{"compound": "4H-SiC", "system": "interstitial N atom neighboring an interstitial N atom, 4H phase, q = 0, C lattice site with 4 C–Si distances of 1.89 Å", "method": "r2SCAN", "remark": "such values missed their lab check", "initial-state C 1s core-level binding energy shift relative to the pristine crystal for an atom 1.0 Å from the defect center [eV]": 1.53, "initial-state C 1s core-level binding energy shift relative to the pristine crystal for an atom 2.5 Å from the defect center [eV]": 0.58, "initial-state C 1s core-level binding energy shift relative to the pristine crystal for an atom 2.6 Å from the defect center [eV]": -0.31, "initial-state C 1s core-level binding energy shift relative to the pristine crystal for an atom 2.7 Å from the defect center [eV]": 0.00, "initial-state C 1s core-level binding energy shift relative to the pristine crystal for an atom 3.2 Å from the defect center [eV]": -0.35, "initial-state C 1s core-level binding energy shift relative to the pristine crystal for an atom 3.4 Å from the defect center [eV]": -0.32}